Calculated properties

* Pt₂Ni₃Cu₅ in P6̄m2, hexagonal, Au(Ni) defect (site 2 of 2), 11.1% Au: DFT-r2SCAN (remark: doubtful) maximum spin magnetic moment on a single atom 0.391 μ_B
* CsCrSe₂ in R3̄m, rhombohedral: TASK maximum spin magnetic moment on a single atom 3.569 μ_B
* NiBiO₄ in I4₁md, tetragonal, (100) surface, 10.0 Å film: DFT-HSE06 maximum spin magnetic moment on a single atom 1.232 μ_B
* CuCoGaO₄ in Imma, orthorhombic, Ge(Co) defect, 1 in 4: DFT-r2SCAN (remark: not the ground state) maximum spin magnetic moment on a single atom 2.768 μ_B